rutile titanium(IV) oxide (space group P42/mnm), under uniaxial strain of -1.6% in the [001] direction by PET-OMat-S (machine-learned potential) -> energy relative to the unstrained cell 3.155 meV/atom, uniaxial stress, positive in tension -6.019 GPa
hexagonal lanthanum trichloride (space group P63/m), (0001) plane strained biaxially by +2.4% by DFT (PBE) -> energy relative to the unstrained cell 2.733 meV/atom, mean in-plane stress, positive in tension 0.732 GPa
vanadium(IV) sulfide (VS2) (space group P-3m1) by SevenNet-l3i5 (machine-learned potential) (remark: doubtful: it includes the strain energy of another functional's geometry) -> energy of formation -0.8 eV per atom
Mo4S3Se2Te3 (space group Pm) by PBE+D3(BJ) -> shortest distance from S to its first shell of neighbours 2.385 Å, longest distance from S to its first shell of neighbours 2.424 Å
Zn2SnSiO6 (space group R3), on the lattice of Zn2SnGeO6 by DFT (PBE) -> calculated band gap 1.6 eV
SbVTe4, atomically thin sheet, uniaxial ΔL/L_0 = +3% along the in-plane direction orthogonal to a shortest lattice vector by DFT (PBE) -> work function 5.1 eV
Cd3SeTe2 (space group P3m1), under uniaxial strain of -1% in the [0001] direction by bond-order (force field) -> energy relative to the unstrained cell 0.537 meV/atom, uniaxial stress, positive in tension -0.552 GPa
SrCd2As2 (space group P-3m1) by PBE+SOC -> calculated smallest direct gap 0.168 eV